First-principles data

The neutral point defect V_O in RuScBa₂O₆ in Fm3̄m, #225 (30-atom simulation cell, with respect to the elemental phases) was studied in GGA-PBEsol (remark: not the ground state), where its ΔEf equals 3.80 eV.
A neutral B interstitial in YbNi2Ge2 in I4/mmm (25-atom cell, from the pure elements) was studied in r2SCAN+rVV10, where its ΔEf equals 1.52 eV.